First-principles data

W5Ti4 (P-3m1), ε_biax = -2% in the (10-10) plane by PET-OMAD-S (machine-learned potential) => volume 15.4 Å³ per atom